Simulation summary

B diffusion along the [1-210] symmetric tilt boundary with a (10-11) boundary plane in hcp Ru by RPBE (remark: the same calculation in r2SCAN missed its lab check) → Q along [1-210] (formation + migration) 1.07 eV, Q along [10-1-2] (formation + migration) 1.98 eV, activation energy in the easiest direction minus the bulk value -0.59 eV, activation energy in the easiest direction minus the bulk value, plus the segregation energy -1.06 eV
diffusion of Te along the fcc Rh Σ5 (310)[001] symmetric tilt GB by r²SCAN (remark: this method missed its lab check) → Q along [1-30] (formation + migration) 1.87 eV
grain-boundary diffusion of N along the Σ11 (113)[1-10] symmetric tilt boundary of fcc Cu by RPBE (remark: the same calculation in r2SCAN missed its lab check) → Q along [1-10] (formation + migration) 0.83 eV, Q along [33-2] (formation + migration) 1.01 eV, activation energy in the easiest direction minus the bulk value -0.03 eV, activation energy in the easiest direction minus the bulk value, plus the segregation energy -0.47 eV
Mg diffusion in the Mo bulk by r²SCAN (remark: this method missed its lab check) → Q_d, including any defect formation 4.32 eV